Computed values

crystal & system & theory & remark & top-electrode voltage needed to cancel the built-in energy bias between the two polarities, to first order [V] \\
\hline
a shorted capacitor of tetragonal (P4mm) PbZr0.5Ti0.5O3 (001) between Ir-ended IrAl(001) electrodes & 16 cation planes thick, ending in (Zr,Ti)O2 below and PbO above, ordered alloy, CsCl-type IrAl strained to fit the film, abrupt single-domain model & r2SCAN+rVV10 & not checked against measurements; the electrode is strained by up to 5.7%; carriers spilled into the film in r2SCAN+rVV10, so barriers and fields reflect a pinned band edge, not the interface & 0.44 \\